First-principles data

Crystal  Symmetry  System  Method  Result
(2 0 -1) AsGe2Mg4Ni6O16 surface  No. 12  -  DFT (r2SCAN)  surface formation energy 1.4 J/m2
K3Cu2MgF9  Cmcm  -  DFT (r2SCAN)  incompressibility 72 GPa
KCuHgSiTe4  P31  -  DFT (r2SCAN)  formation energy -0.4 eV/atom
(1 2 0) BCuS2 surface  No. 26  -  DFT (r2SCAN)  surface formation energy 0.3 J/m2
BiTl  No. 11  -  DFT (r2SCAN)  incompressibility 30 GPa
FeMoO3  R-3  -  r2SCAN+U  calculated band gap E_g 1.7 eV
AsSW  No. 166  -  hybrid DFT (HSE06)  calculated band gap E_g 0.8 eV
GeO13Pb2Ta4  No. 4  -  G0W0 with spin-orbit coupling  calculated band gap E_g 3.9 eV
(0001) Al2BeO4 surface  No. 148  -  DFT (r2SCAN)  surface formation energy 1.6 J/m2
Nb4O24Sr7Zr4  No. 146  -  DFT (PBEsol)  formation energy -3.2 eV/atom
Li5Ti4Nb5SiO25  P1  -  DFT (r2SCAN)  net spin moment 0.0 Bohr magnetons per atom
Pb3In3Mo2S4  P3m1  -  DFT (r2SCAN)  atomic volume 24 Å³ per atom
Ge4Si  P41212  -  DFT (r2SCAN)  D_calc 4.68 g/cm^3; formation energy with respect to competing phases 54 meV/atom; cohesive energy 3.98 eV/atom
AlF4Na  No. 63  -  r2SCAN, of the electrons alone, at long wavelengths  refractive index (RI) 1.352; n_max − n_min 0.005
BeCu2Se4Si  No. 31  -  DFT (r2SCAN)  Δω = ω(compressed) − ω_0 of the highest Raman-active mode at 1% linear compression 20.9 1/cm
Tm2CdO2Cl4  P-3m1  -  r2SCAN+D4  formation energy -2.8 eV/atom
MgPtSn  No. 189  -  DFT (r2SCAN)  width of the spectral range with hyperbolic behavior 0.00 eV; chroma in the L*a*b* color space 10; L* colour parameter 81; color coordinate a* 5; CIELAB yellow-blue coordinate b* 8; minimum plasma energy over polarizations 4.78 eV
Sc3Hf4N8  C2/m  -  DFT (r2SCAN)  Drude plasma frequency calculated with r2SCAN 3.91 eV; r2SCAN resistivity of a square wire of width 8 nm at room temperature 38.1 μΩ-cm; Ziman resistivity ρ_e-ph at T = 77 K (r²SCAN) 1.74 μΩ-cm; Drude scattering time τ at room temperature 14.8 fs; phonon-limited temperature coefficient of resistivity α (r2SCAN, 300 K) 0.475 % per K; resistivity anisotropy ρ_max/ρ_min (r2SCAN) 1.05
ThOBr  P4/nmm  -  r2SCAN+rVV10  D_calc 8.57 g/cm^3; formation energy with respect to competing phases 200 meV/atom; cohesive energy 6.33 eV/atom; electronic DOS g(E_F) 0.52 per eV per atom
layered hexagonal MgMoN2  -  -  the Bethe-Salpeter equation for an X-ray absorption spectrum (on r2SCAN's bands)  X-ray absorption cross section at the first maximum of the nitrogen K edge from the Bethe–Salpeter equation 3.71 Mb
Mo2Tc  I4/mmm  (112) surface  r2SCAN+rVV10  surface formation energy 3.4 J/m2
AlHg2KTe4  No. 20  -  DFT (r2SCAN)  net spin moment 0.0 Bohr magnetons per atom
CuGeMg  No. 129  -  r2SCAN+rVV10  formation energy -0.2 eV/atom
CsBa4SrTa3Nb3O18  Pmm2  -  r2SCAN, from the optical spectrum  plasma frequency of the conduction electrons 4.02 eV
ScHfTiB6  P-6m2  spin-orbit: if heavy  the bands' velocities (r2SCAN, with PBEsol's spin-orbit correction)  Drude plasma frequency from r2SCAN, SOC-corrected where applicable 5.15 eV
CaIr2P2  I4/mmm  (105) surface  DFT (r2SCAN)  surface formation energy 0.7 J/m2
Br2C3Nb4  No. 164  spin-orbit: if heavy  r2SCAN with the coupling to phonons  Sommerfeld coefficient γ (r2SCAN, SOC-corrected where applicable) 11.57 mJ/(mol K²)
CdZnIn4Sn2As8  P-42m  -  HSE06+D3  D_calc 5.77 g/cm^3
AgO2Y  No. 166  -  DFT (r2SCAN)  formation energy with respect to competing phases -6 meV/atom
ordered W0.75Mo0.25Os  No. 25  -  DFT (r2SCAN)  TDDFT reflectance at 58.4 nm 44.3 %; TDDFT reflectance at 30.4 nm 0.85 %; inverse absorption coefficient α⁻¹ at 58.4 nm from time-dependent density functional theory 4.3 nm; inverse absorption coefficient α⁻¹ at 30.4 nm from time-dependent density functional theory 13.8 nm
Ir2Ru  No. 194  -  r2SCAN+rVV10  D_calc 19.39 g/cm^3; formation energy with respect to competing phases 24 meV/atom; cohesive energy 7.31 eV/atom; electronic DOS g(E_F) 0.85 per eV per atom
Cu4O8V2Zn  No. 81  -  r2SCAN+U  atomic volume 12 Å³ per atom